crystal  symmetry  case  theory  remark  result
orthorhombic Hf₀.₅Zr₀.₅O₂(100) slab supported on non-crystalline SiO₂  -  Zr atom (bonded to 6 O at 2.03 to 2.23 Å; 2.5 Å from the defect's centre; 1.0 Å into the orthorhombic Hf0.5Zr0.5O2 from the interface) at an O vacancy (charge 0; 0.3 Å into the orthorhombic Hf0.5Zr0.5O2 from the interface) in a stack  HSE06 ΔSCF  atoms' shifts narrowly missed their lab check; one small model of the interface; the alloy is an ordered stand-in  change in the same atom's Zr 3d binding energy on introducing the defect -0.32 eV
monoclinic ordered Hf₀.₅Zr₀.₅O₂  Pc, monoclinic  F-on-O substitution adjacent to a C-on-O substitution, polar orthorhombic phase, Hf and Zr in alternate (001) planes, charge +1, on the O site with 2 Zr at 2.04 to 2.16 Å and 1 Hf at 2.13 Å and the O site with 2 Hf at 2.04 to 2.13 Å and 1 Zr at 2.17 Å, atom: Zr with 5 O at 2.06 to 2.14 Å, 1 C at 2.15 Å and 1 F at 2.46 Å, 2.2 Å from the defect  HSE06 ΔSCF on r²SCAN geometries  such values missed their lab check, which had only other elements  Zr 3d core-level binding energy shift from the defect-free crystal -0.77 eV
baddeleyite (zirconia)  -  zirconium–oxygen divacancy, charge -2, on the O site with 3 Zr at 2.05 to 2.16 Å, atom: Zr with 7 O at 1.94 to 2.36 Å, 3.9 Å from the defect  r²SCAN ΔSCF  such values missed their lab check, which had only other elements  Zr 3d core-level binding energy shift from the defect-free crystal -0.70 eV; Zr 3d initial-state CLS vs. defect-free bulk -0.72 eV; final-state term of the Zr 3d CLS (referenced to the defect-free bulk) 0.02 eV
ZrO₂ on Al₂O₃ (both amorphous)  -  Zr atom (bonded to 6 O at 1.99 to 2.61 Å; 2.2 Å from the defect's centre; 0.6 Å into the amorphous ZrO2 from the interface) at an O vacancy (charge +2; 0.3 Å into the amorphous Al2O3 from the interface) in a stack  HSE06 ΔSCF  atoms' shifts narrowly missed their lab check; one small model of the interface; includes a wider rearrangement of the stack; atoms move off their sites; the defect has rebonded away from its first site; not converged with the cell's size  change in the same atom's Zr 3d binding energy on introducing the defect 0.59 eV